Calculated properties

According to DFT (r2SCAN), Hf3NbC2As2 (space group P3m1) (remark: metallic, and in good metals electrons carry most of the heat) has a bulk-to-shear modulus ratio of 1.59, a longitudinal sound velocity of 5.68 km s⁻¹, a transverse sound velocity of 3.32 km s⁻¹, an average speed of sound of 3.68 km s⁻¹, a Debye temperature of 441 K and a glass limit of κ_lat of 1.1 W m-1 K-1.
According to DFT (r2SCAN), Y4InAlO (yttrium indium aluminum oxide) (space group Cmcm, #63) (remark: metallic, and in good metals electrons carry most of the heat) has a bulk-to-shear modulus ratio of 1.66, a longitudinal sound velocity of 5.07 km s⁻¹, a transverse sound velocity of 2.93 km s⁻¹, an average speed of sound of 3.25 km s⁻¹, a Debye temperature of 333 K and a glass limit of κ_lat of 0.72 W m-1 K-1.
According to r2SCAN+U, SrGeVO5 (space group C2/c) has a bulk-to-shear modulus ratio of 3.24, a longitudinal sound velocity of 6.16 km s⁻¹, a transverse sound velocity of 2.88 km s⁻¹, an average speed of sound of 3.24 km s⁻¹, a Debye temperature of 416 K and a glass limit of κ_lat of 1.2 W m-1 K-1.
According to DFT (r2SCAN), the Nb-Cr-Ru compound Nb6CrRu (space group I4/mmm, #139) (remark: metallic, and in good metals electrons carry most of the heat) has a bulk-to-shear modulus ratio of 2.84, a longitudinal sound velocity of 5.79 km s⁻¹, a transverse sound velocity of 2.84 km s⁻¹, an average speed of sound of 3.19 km s⁻¹, a Debye temperature of 372 K and a glass limit of κ_lat of 0.98 W m-1 K-1.
According to DFT (r2SCAN), the Zr-Mn-Zn compound Zr2MnZn (space group P4/mmm, #123) (remark: metallic, and in good metals electrons carry most of the heat) has a bulk-to-shear modulus ratio of 2.27, a longitudinal sound velocity of 4.67 km s⁻¹, a transverse sound velocity of 2.46 km s⁻¹, an average speed of sound of 2.75 km s⁻¹, a Debye temperature of 309 K and a glass limit of κ_lat of 0.76 W m-1 K-1.
According to DFT (r2SCAN), the V-W-Mo compound V3W6Mo2 (space group C2/m, #12) (remark: metallic, and in good metals electrons carry most of the heat) has a bulk-to-shear modulus ratio of 2.34, a longitudinal sound velocity of 5.51 km s⁻¹, a transverse sound velocity of 2.88 km s⁻¹, an average speed of sound of 3.22 km s⁻¹, a Debye temperature of 387 K and a glass limit of κ_lat of 1.0 W m-1 K-1.
According to r2SCAN+U, BaCo4InO7 (barium cobalt indium oxide) (space group P1, #1) has a bulk-to-shear modulus ratio of 3.33, a longitudinal sound velocity of 5.62 km s⁻¹, a transverse sound velocity of 2.60 km s⁻¹, an average speed of sound of 2.93 km s⁻¹, a Debye temperature of 369 K and a glass limit of κ_lat of 1.1 W m-1 K-1.
At the r2SCAN+U level, UGeO4 (space group I4_1/a, #88) shows a bulk-to-shear modulus ratio of 2.59, a longitudinal sound velocity of 5.82 km s⁻¹, a transverse sound velocity of 2.93 km s⁻¹, an average speed of sound of 3.29 km s⁻¹, a Debye temperature of 425 K and a glass limit of κ_lat of 1.2 W m-1 K-1.
At the DFT (r2SCAN) level, the Pd-Rh-Sn compound Pd2RhSn (space group P4/mmm, #123) (remark: metallic, and in good metals electrons carry most of the heat) shows a bulk-to-shear modulus ratio of 3.28, a longitudinal sound velocity of 4.75 km s⁻¹, a transverse sound velocity of 2.21 km s⁻¹, an average speed of sound of 2.49 km s⁻¹, a Debye temperature of 296 K and a glass limit of κ_lat of 0.81 W m-1 K-1.
At the DFT (r2SCAN) level, Hf3In5 (space group Cmmm) (remark: metallic, and in good metals electrons carry most of the heat) shows a bulk-to-shear modulus ratio of 1.93, a longitudinal sound velocity of 3.89 km s⁻¹, a transverse sound velocity of 2.15 km s⁻¹, an average speed of sound of 2.40 km s⁻¹, a Debye temperature of 256 K and a glass limit of κ_lat of 0.59 W m-1 K-1.
At the DFT (r2SCAN) level, Cu3PS4 (copper(I) tetrathiophosphate) (space group Pmn2_1, #31) shows a bulk-to-shear modulus ratio of 2.24, a longitudinal sound velocity of 5.75 km s⁻¹, a transverse sound velocity of 3.04 km s⁻¹, an average speed of sound of 3.40 km s⁻¹, a Debye temperature of 392 K and a glass limit of κ_lat of 0.99 W m-1 K-1.
At the DFT (r2SCAN) level, the Sr-Zn-Al compound Sr3Zn9Al2 (space group Immm, #71) (remark: metallic, and in good metals electrons carry most of the heat) shows a bulk-to-shear modulus ratio of 2.28, a longitudinal sound velocity of 3.50 km s⁻¹, a transverse sound velocity of 1.84 km s⁻¹, an average speed of sound of 2.06 km s⁻¹, a Debye temperature of 225 K and a glass limit of κ_lat of 0.54 W m-1 K-1.